Computed values

Within GGA-PBEsol, the neutral Ta vacancy (VTa) in Ti₂TaN₃ [P-3m1] (simulation box of 48 atoms) is found to have an average outward breathing displacement of the defect's nearest neighbours of 0.014 Å and a maximum change in position of a host atom of 0.113 Å. A neutral Si vacancy (next to 1 Ge and 3 Sn) in SnGe5Si2 [P3m1] (32-atom cell) was studied in GGA-PBE, where its average outward breathing displacement of the defect's nearest neighbours equals -0.216 Å and its maximum change in position of a host atom equals 0.301 Å. A neutral W-on-Nb antisite in Nb2W3 [I4/mmm] (25-atom cell) was studied in r²SCAN, where its average outward breathing displacement of the defect's nearest neighbours equals -0.018 Å and its maximum change in position of a host atom equals 0.019 Å. The neutral Cu vacancy (VCu) in pyrite copper disulfide (simulation box of 24 atoms) was studied in GGA-PBE, where its average outward breathing displacement of the defect's nearest neighbours equals 0.090 Å and its maximum change in position of a host atom equals 0.108 Å. A neutral Zr-on-Hf antisite in Zr3HfO8 [P-4m2] (48-atom cell) was studied in GGA-PBEsol, where its average outward breathing displacement of the defect's nearest neighbours equals 0.019 Å and its maximum change in position of a host atom equals 0.019 Å. Within GGA-PBEsol, the neutral K vacancy (VK) (site 2 of 2) in K₄NaCl₅ [Immm] (simulation box of 30 atoms) is found to have an average outward breathing displacement of the defect's nearest neighbours of 0.147 Å and a maximum change in position of a host atom of 0.194 Å. Within GGA-PBEsol, the neutral Si vacancy (VSi) in LaFeSi [P4/nmm] (simulation box of 24 atoms) is found to have an average outward breathing displacement of the defect's nearest neighbours of -0.037 Å and a maximum change in position of a host atom of 0.131 Å. Within PBE+D3(BJ), a neutral Se-on-Mo antisite defect (SeMo) (next to 6 Se) in Mo₂Se₃Te [Pmn2₁] (simulation box of 24 atoms) is found to have an average outward breathing displacement of the defect's nearest neighbours of 0.199 Å and a maximum change in position of a host atom of 0.568 Å. Within r²SCAN, the neutral Si vacancy (VSi) (site 3 of 3) in Ge₃Si₅ [Cmm2] (simulation box of 32 atoms) is found to have an average outward breathing displacement of the defect's nearest neighbours of -0.239 Å and a maximum change in position of a host atom of 0.415 Å. A neutral La-on-Rh antisite defect (LaRh) in LaRh₃B₂ [P6/mmm] (simulation box of 36 atoms) was studied in r²SCAN, where its average outward breathing displacement of the defect's nearest neighbours equals 0.303 Å and its maximum change in position of a host atom equals 0.911 Å. The neutral Ru vacancy (VRu) in ThRu₂Ge₂ [I4/mmm] (simulation box of 25 atoms) was studied in r²SCAN, where its average outward breathing displacement of the defect's nearest neighbours equals -0.192 Å and its maximum change in position of a host atom equals 0.196 Å. The neutral Ta vacancy (VTa) in ZrTaC₂ [P4/mmm] (simulation box of 32 atoms) was studied in GGA-PBE, where its average outward breathing displacement of the defect's nearest neighbours equals 0.118 Å and its maximum change in position of a host atom equals 0.153 Å. The neutral O vacancy (VO) (site 1 of 3) in silicon dioxide [Ima2] (simulation box of 36 atoms) was studied in GGA-PBEsol, where its average outward breathing displacement of the defect's nearest neighbours equals -0.316 Å and its maximum change in position of a host atom equals 0.539 Å. A neutral Si vacancy in willemite-II Si3N4 [I-43d] (28-atom cell) was studied in GGA-PBEsol, where its average outward breathing displacement of the defect's nearest neighbours equals 0.123 Å and its maximum change in position of a host atom equals 0.159 Å. Within LDA, a neutral Al-on-Sb antisite in InAlNSb [R3m] (28-atom cell) is found to have an average outward breathing displacement of the defect's nearest neighbours of -0.163 Å and a maximum change in position of a host atom of 0.643 Å. A neutral Se-on-S antisite (site 1 of 5) in Cd7S5Se2 [R3m] (42-atom cell) was studied in GGA-PBE, where its average outward breathing displacement of the defect's nearest neighbours equals 0.085 Å and its maximum change in position of a host atom equals 0.087 Å. The neutral Al vacancy (VAl) (site 2 of 4) in InGaAl₄N₆ [P3m1] (simulation box of 36 atoms) was studied in GGA-PBEsol, where its average outward breathing displacement of the defect's nearest neighbours equals 0.233 Å and its maximum change in position of a host atom equals 0.332 Å. Within GGA-PBEsol, the neutral W vacancy (VW) (site 1 of 2) in tungsten mononitride [P6₃/mmc] (simulation box of 32 atoms) is found to have an average outward breathing displacement of the defect's nearest neighbours of 0.019 Å and a maximum change in position of a host atom of 0.182 Å. Within GGA-PBEsol, the neutral N vacancy (VN) (site 1 of 4) in GeSi₂N₄ [P2₁/m] (simulation box of 28 atoms) is found to have an average outward breathing displacement of the defect's nearest neighbours of -0.058 Å and a maximum change in position of a host atom of 0.131 Å. Within GGA-PBE, a neutral Al vacancy in Cu2AlGaO4 [P-3m1] (32-atom cell) is found to have an average outward breathing displacement of the defect's nearest neighbours of 0.167 Å and a maximum change in position of a host atom of 0.171 Å. A neutral Ga-on-Al antisite defect (GaAl) in In₂GaAlN₄ [Pm] (simulation box of 32 atoms) was studied in GGA-PBE, where its average outward breathing displacement of the defect's nearest neighbours equals 0.062 Å and its maximum change in position of a host atom equals 0.064 Å. The neutral Mg vacancy (VMg) (site 5 of 6) in Mg₆S₃SeTe₂ [Pmm2] (simulation box of 24 atoms) was studied in GGA-PBEsol, where its average outward breathing displacement of the defect's nearest neighbours equals -0.014 Å and its maximum change in position of a host atom equals 0.252 Å. A neutral Ti-on-Pd antisite defect (TiPd) in L12 TiPd₃ [Pm-3m] (simulation box of 32 atoms) was studied in GGA-PBEsol, where its average outward breathing displacement of the defect's nearest neighbours equals 0.006 Å and its maximum change in position of a host atom equals 0.046 Å. Within r²SCAN, the neutral Ge vacancy (VGe) (next to 2 Ge and 2 Si) in Sn₂Ge₃Si₃ [Pm] (simulation box of 32 atoms) is found to have an average outward breathing displacement of the defect's nearest neighbours of -0.633 Å and a maximum change in position of a host atom of 2.248 Å. Within GGA-PBE, the neutral O vacancy (VO) in Ba₂ZrNbO₆ [Fm-3m] (simulation box of 30 atoms) is found to have an average outward breathing displacement of the defect's nearest neighbours of 0.043 Å and a maximum change in position of a host atom of 0.049 Å. Within PBE+D3(BJ), the neutral Mo vacancy (VMo) (next to 6 Se) in WMoS₂Se₂ [P3m1] (simulation box of 36 atoms) is found to have an average outward breathing displacement of the defect's nearest neighbours of -0.104 Å and a maximum change in position of a host atom of 0.118 Å. The neutral Y vacancy (VY) in Y₃Au₄ [R-3] (simulation box of 28 atoms) was studied in r²SCAN, where its average outward breathing displacement of the defect's nearest neighbours equals -0.128 Å and its maximum change in position of a host atom equals 1.369 Å. Within LDA, the neutral Te vacancy (VTe) in β-tin(II) telluride (simulation box of 32 atoms) is found to have an average outward breathing displacement of the defect's nearest neighbours of -0.160 Å and a maximum change in position of a host atom of 0.554 Å. Within GGA-PBE, a neutral Ca vacancy in CaZn2Sb2 [P-3m1] (30-atom cell) is found to have an average outward breathing displacement of the defect's nearest neighbours of -0.095 Å and a maximum change in position of a host atom of 0.103 Å. Within r2SCAN+D3(BJ), the neutral Cl vacancy (VCl) in zirconium trichloride [P6₃/mcm] (simulation box of 24 atoms) is found to have an average outward breathing displacement of the defect's nearest neighbours of 0.112 Å and a maximum change in position of a host atom of 0.122 Å. Within GGA-PBEsol, a neutral N vacancy (next to 3 Ga and 1 In) in InGaN2 [P3m1] (36-atom cell) is found to have an average outward breathing displacement of the defect's nearest neighbours of 0.031 Å and a maximum change in position of a host atom of 0.347 Å. A neutral Ag vacancy in LiAg3 [P63/mmc] (24-atom cell) was studied in GGA-PBEsol, where its average outward breathing displacement of the defect's nearest neighbours equals -0.026 Å and its maximum change in position of a host atom equals 0.057 Å.